- ScGaY2N4 in Pm: LDA hole effective mass (harmonic mean over directions) 0.915 m_0
- BaPbTiSnO6 in Pm: PBEsol (remark: doubtful) hole effective mass (harmonic mean over directions) 1.551 m_0
- CdMg2HgSTe3 in Pmm2: PBE hole effective mass (harmonic mean over directions) 0.241 m_0, shear modulus (VRH average) 13.62 GPa, E_VRH 36.34 GPa, maximum zone-centre vibrational frequency of the computational cell 327.0 1/cm, mixing energy relative to CdHg3STe3 and CdMg3STe3 in the Pmm2 structure 19.69 meV per atom, ν_VRH 0.335
- ZrTi3S2O6 in C2/m: r2SCAN+rVV10 hole effective mass (harmonic mean over directions) 0.473 m_0
- Sc2YAlSi4O14 in C2: MS2 (remark: doubtful) hole effective mass (harmonic mean over directions) 2.798 m_0
- 2H-WSSe, sheet, 3 layers: PBE (remark: doubtful: the gap is so narrow that the bands may be inverted) hole effective mass (harmonic mean over directions) 1.133 m_0
- Ga6Al5InAs3Sb9 in Cm: r²SCAN hole effective mass (harmonic mean over directions) 0.124 m_0, mixing energy relative to Ga2Al2AsSb3 and Ga2In2AsSb3 in the R3m structure -4.330 meV per atom
- In4Se3S in Pmn2_1, sheet, 2 layers: PBE+D3(BJ) (remark: doubtful) hole effective mass (harmonic mean over directions) 2.544 m_0
- ZnCdIn4O8 in F-43m: r²SCAN (remark: doubtful) hole effective mass (harmonic mean over directions) 2.838 m_0
- SnGeS2Se2 in Pm: PBE+D3(BJ) (remark: doubtful: the gap is so narrow that the bands may be inverted) hole effective mass (harmonic mean over directions) 0.549 m_0
- HfTiS4 in Pc: PBE hole effective mass (harmonic mean over directions) 0.363 m_0
- Ta3NbN4 in C2: RPBE hole effective mass (harmonic mean over directions) 0.178 m_0, mixing energy relative to NbN and TaN in the I41md structure -2.988 meV per atom
- ScAlO3 in R3c: AM05 hole effective mass (harmonic mean over directions) 1.095 m_0
- In6Al4As8SbP in P1: LDA (remark: doubtful: the gap is so narrow that the bands may be inverted) hole effective mass (harmonic mean over directions) 0.069 m_0
- SnGeSi2O8 in P1: PBEsol+D3 (remark: doubtful) hole effective mass (harmonic mean over directions) 4.133 m_0
- Sc4Zr2TiO12 in R-3: LDA hole effective mass (harmonic mean over directions) 1.161 m_0